Calculated properties

DFT (r2SCAN) run on Zr₆IrGa₂ (P6̄2m, #189) finished: atomic volume = 20.5 Å³/atom
DFT (r2SCAN) run on Cs2CuBi (Cmcm), (310) surface finished: surface energy = 0.20 J/m²
DFT (r2SCAN) run on Sr₃Ca₂Pb₃ (P6₃/mcm, #193) finished: atomic volume = 36.9 Å³/atom
r2SCAN+rVV10 run on Zr₂CuBi₃ (P4̄m2, #115) finished: bulk elastic modulus = 88 GPa